crystal, space group, case, method, calculated band gap [eV]
monoclinic MoGeSi, C2/m, -, HISS, 0.00
Mg2Zn3CdSe6, P1, -, DFT (r2SCAN), 2.21
LiHgBiF6, P3, "+1% uniaxial strain along [0001], other dimensions held", hybrid DFT (HSE06), 4.71
rhombohedral ordered Cd0.2Zn0.8S0.6Te0.4, R3m, P = 2 GPa, DFT-PBEsol, 0.35